DFT results

At the DFT (PBEsol) level, a neutral vacancy on the Ca sublattice (4-fold site) in Ca3Cu8Ga3 (P-1) (28 atoms/cell) (remark: doubtful: the result may have an error that comes from the set-up or the analysis) shows a mean outward shift of the defect site's first shell of neighbours of -0.204 Å.
According to r2SCAN meta-GGA, a neutral vacancy on the Sc sublattice (3-fold site) in Sc3C2 (P-3m1) (35 atoms/cell) has a mean outward shift of the defect site's first shell of neighbours of 0.204 Å and a largest shift of a host atom of 0.206 Å.
According to r2SCAN meta-GGA, a neutral Mo-on-Ti antisite in Ti2Mo6CN3 (C2) (36-atom cell) has a mean outward shift of the defect site's first shell of neighbours of 0.008 Å and a largest shift of a host atom of 0.025 Å.
At the r2SCAN meta-GGA level, a neutral Ru antisite on the Zr site (7-fold site) in Zr5RuSb3 (P63/mcm) (36 atoms/cell) shows a mean outward shift of the defect site's first shell of neighbours of -0.224 Å and a largest shift of a host atom of 0.683 Å.